First-principles data

Q: What does PBEsol give for Hf1 N3 Ti1 Zr1 (I4mm) ((100) biaxial strain, ε = +2.25%)?
A: The electronic density of states near the Fermi level (within about 0.2 eV) is 0.352 states/eV per atom, the E(ε) − E(0) is 16.91 meV atom⁻¹ and the mean in-plane normal stress in the tension-positive convention is 10.86 GPa.

Q: What does PBEsol give for Fe2 Pd1 Pt1 (Cmmm)?
A: The electronic density of states near the Fermi level (within about 0.2 eV) is 0.643 states/eV per atom, the mean magnitude of the group velocity on the Fermi surface is 4.407 10⁵ m/s, the near-EF spin polarization is -44.71 % and the largest local magnetic moment (spin contribution) is 2.844 μB.

Q: What does PBEsol give for Ni1 Si2 Ta1 (I4/mmm)?
A: The electronic density of states near the Fermi level (within about 0.2 eV) is 0.746 states/eV per atom and the mean magnitude of the group velocity on the Fermi surface is 3.007 10⁵ m/s.

Task: estimate the MS2 result for an ultrathin sheet of hafnium silicon telluride (HfSiTe) (in-plane εxx = εyy = +2%) (remark: doubtful).
Answer: electronic density of states near the Fermi level (within about 0.2 eV) 0.286 states/eV per atom

Task: estimate the r²SCAN result for A15 trimolybdenum silicide (remark: doubtful).
Answer: electronic density of states near the Fermi level (within about 0.2 eV) 0.470 states/eV per atom

Q: What does PBE give for Au1 La2 Si4 Ti3 (P-4m2) (keeping the La₂Mn₃AuSi₄ lattice)?
A: The electronic density of states near the Fermi level (within about 0.2 eV) is 0.797 states/eV per atom.

Task: estimate the LDA result for Al1 B1 Mn6 Sb1 (P-6) (FM ordering).
Answer: electronic density of states near the Fermi level (within about 0.2 eV) 1.117 states/eV per atom, near-EF spin polarization 32.56 % and largest local magnetic moment (spin contribution) 2.234 μB

Task: estimate the revPBE result for Hf1 Pd5 (F-43m).
Answer: electronic density of states near the Fermi level (within about 0.2 eV) 0.706 states/eV per atom

Task: estimate the PBEsol result for As1 Nb1 P1 Ta1 (Imm2) ((001)-plane biaxial strain: +2%, cell clamped out of plane).
Answer: electronic density of states near the Fermi level (within about 0.2 eV) 0.183 states/eV per atom

Task: estimate the optB88-vdW result for LaPt5 (P6/mmm) (-0.8% uniaxial strain along [1-100]) (remark: doubtful).
Answer: electronic density of states near the Fermi level (within about 0.2 eV) 0.750 states/eV per atom

Q: What does PBE give for B1 O4 V1 (Cmmm) (under 15 GPa pressure)?
A: The electronic density of states near the Fermi level (within about 0.2 eV) is 0.135 states/eV per atom.

Q: What does BLYP give for Nb1 Si4 W1 (C2/m)?
A: The electronic density of states near the Fermi level (within about 0.2 eV) is 0.285 states/eV per atom.

Task: estimate the SCAN result for Nb1 O6 Zr2 (P-3m1).
Answer: electronic density of states near the Fermi level (within about 0.2 eV) 0.675 states/eV per atom

Q: What does PBE give for RuCoNiAl6 (P3m1)?
A: The electronic density of states near the Fermi level (within about 0.2 eV) is 0.530 states/eV per atom.

Q: What does optB86b-vdW give for Mo1 Pt1 S4 (P2/m)?
A: The electronic density of states near the Fermi level (within about 0.2 eV) is 0.554 states/eV per atom.

Task: estimate the LDA result for L12 Ni₃Mn (Pm-3m).
Answer: electronic density of states near the Fermi level (within about 0.2 eV) 1.301 states/eV per atom, mean magnitude of the group velocity on the Fermi surface 2.168 10⁵ m/s, near-EF spin polarization 24.27 % and largest local magnetic moment (spin contribution) 2.703 μB
Measurements on it find an ordered moment of 3.18 μB (powder, for Mn, ordered, W = 0.905, neutron diffraction).